Computed values

Q: What does r2SCAN give for TlMnTc2O8 (space group C2/m, no. 12)?
A: The density of states at the Fermi energy including spin-orbit interaction is 0.41 per eV per atom.

Task: estimate the r2SCAN result for Cu6Au3Zn (space group P21/m, no. 11).
Answer: density of states at the Fermi energy including spin-orbit interaction 0.28 per eV per atom

Task: estimate the r2SCAN+rVV10 result for GeNbTe4 (space group Cmc21, no. 36).
Answer: density of states at the Fermi energy including spin-orbit interaction 0.50 per eV per atom

Task: estimate the r2SCAN result for Mg4Pt2AlGe (space group P-6m2).
Answer: density of states at the Fermi energy including spin-orbit interaction 0.15 per eV per atom

Task: estimate the r2SCAN result for La4Au3Ga (space group Pmm2, no. 25).
Answer: density of states at the Fermi energy including spin-orbit interaction 0.83 per eV per atom

Q: What does r2SCAN give for NbPt8Ga2 (space group C2/m, no. 12)?
A: The density of states at the Fermi energy including spin-orbit interaction is 0.70 per eV per atom.

Q: What does r2SCAN give for Fe2Ni9Au (space group P4/mmm)?
A: The density of states at the Fermi energy including spin-orbit interaction is 0.63 per eV per atom.

Q: What does r2SCAN give for CaSc3Au4 (space group R-3m, no. 166)?
A: The density of states at the Fermi energy including spin-orbit interaction is 0.56 per eV per atom.